First-principles data

monoclinic HfO2, lanthanum-hydrogen pair (La_Hf–H_i), total magnetic moment 1 μB for q = -1 and 0 μB for q = -2, metastable configuration at q = -1 by r2SCAN (remark: one charge is never the lowest (negative U)) → mass-weighted displacement ΔQ between the charge states (-1/-2) 5.03 amu^½ Å, largest displacement of an atom between the charge states (-1/-2) 0.59 Å
beta-Si3N4 (space group P63/m), interstitial Ir, net spin 1 μB at charge 0 and 0 μB at charge -1 by HISS → mass-weighted displacement ΔQ between the charge states (0/-1) 5.60 amu^½ Å, largest displacement of an atom between the charge states (0/-1) 0.35 Å